Calculated properties

Task: estimate the HSE06 result for NaMgAu2In2 [#164].
Answer: B_0 54 GPa

Q: What does PBEsol give for RbTlBa2Cl6 [#146]?
A: The B_0 is 18 GPa.

Q: What does PET-OMat-S (machine-learned potential) give for Co3NiV2Si6 [#42]?
A: The B_0 is 163 GPa.

Task: estimate the PET-MAD-S 1.6 (machine-learned potential) result for NaLuPo2 [R-3m].
Answer: B_0 31 GPa

Q: What does r2SCAN+rVV10 give for Ga4Ge4TeS3 [#6]?
A: The B_0 is 36 GPa.

Task: estimate the SevenNet-0 (machine-learned potential) result for Y3Zn2In [#123].
Answer: B_0 62 GPa

Task: estimate the PET-OMAD-S (machine-learned potential) result for ordered Ga0.4Al0.6N [#160].
Answer: B_0 189 GPa

Q: What does HSE06 give for PtAlPb [F-43m]?
A: The B_0 is 107 GPa.

Q: What does PET-MAD-S 1.6 (machine-learned potential) give for Mg2CuInS4 [#121]?
A: The B_0 is 63 GPa.

Task: estimate the MACE-MPA-0 (machine-learned potential) result for BaPbLu4O8 [Amm2].
Answer: B_0 113 GPa

Task: estimate the r²SCAN result for BeCd2S2Se [#44].
Answer: B_0 67 GPa

Task: estimate the WC result for Cs2BaH4 [#139].
Answer: B_0 15 GPa

Task: estimate the MACE-MPA-0 (machine-learned potential) result for MgHg6Se5Te2 [#160].
Answer: B_0 38 GPa

Q: What does PBEsol give for MgPbBeSnTe4 [#10]?
A: The B_0 is 51 GPa.

Q: What does PET-MAD-S 1.6 (machine-learned potential) give for Ta3WN4 [#187]?
A: The B_0 is 275 GPa.

Task: estimate the SevenNet-0+D3(BJ) (machine-learned potential) result for Ag2Bi2O2SSe [#99].
Answer: B_0 78 GPa

Task: estimate the r²SCAN result for HfMnFe6Al4 [#12] (remark: doubtful: it relaxed to a cell whose proportions differ from the given one's by over 8%).
Answer: B_0 115 GPa

Q: What does HSE06 give for ordered Ta0.5Nb0.5W3 [#123]?
A: The B_0 is 297 GPa.

Task: estimate the MACE-MPA-0 (machine-learned potential) result for CdScAlSe3Te [#1].
Answer: B_0 25 GPa

Task: estimate the PBEsol result for LaAgZnGa2 [#119].
Answer: B_0 86 GPa

Task: estimate the MACE-MPA-0 (machine-learned potential) result for Pb5SSe2Te2 [#160].
Answer: B_0 42 GPa

Q: What does PBEsol give for Mo2WB6 [R-3m]?
A: The B_0 is 314 GPa.

Q: What does PBEsol give for Ti2TaNbRu4 [#123]?
A: The B_0 is 250 GPa.

Task: estimate the r²SCAN result for Ga2AlAsSb2 [I-4m2].
Answer: B_0 65 GPa